{"compound": "2H-WSe2", "space_group": "P63/mmc", "system": "Cl on Se's site, 2H polytype, at the measured lattice, charge +1, C3v symmetry", "method": "GGA-PBEsol", "average Cl–W bond length over 3 bonds to the defect Cl [Å]": 2.447}